First-principles data

ωB97M-V//ωB97X-D3(BJ) predicts that the gas-phase ion-pair formation e⁻ + MoOCl(NEt2) → MoO(NEt2)⁺ (rearranged) + Cl⁻ + e⁻ (remark: not checked against measurements; a ground state's spin is unsure) has a minimum energy thermochemically required for the reaction at 0 K of 7.54 eV. r²SCAN+rVV10 gives the reaction Si-C + H2 → Si-H + H-C of one molecule with one Si-C bond in hydrogenated amorphous silicon carbide (a-SiC:H, 42 at.% H, Si$_{40}$C$_{44}$H$_{60}$ cell) (attack at Si in 4-fold C coordination, breaking a typical 1.88 Å bond to C, which has 2 H and 2 Si nearest neighbors and bond angles of 107°, 108° and 111° with that bond) (remark: this method missed its lab check on reaction energies; the glass is a bond-switching model) a ΔG of reaction at 25 °C, 1 bar per gas of 1.64 eV, a ΔG of reaction at 400 °C, 1 bar per gas of 2.14 eV and a ΔG of reaction at 900 °C, 1 bar per gas of 2.82 eV. B2GP-PLYP-D3(BJ)//ωB97X-D3(BJ) predicts that the dissociative (e,2e) reaction of gas-phase ScH yielding Sc⁺ and atomic H (remark: not checked against measurements; a ground state's spin is unsure) has a minimum energy thermochemically required for the reaction at 0 K of 8.59 eV. HISS predicts that As on Si's site next to a vacancy of Si in diamond cubic Si (Fd-3m) (net spin 0 μB at charge +1 and 1 μB at charge 0) has a ΔQ (+1/0) of 1.86 amu^½ Å and a ΔR$_{max}$ between charge states +1 and 0 of 0.22 Å.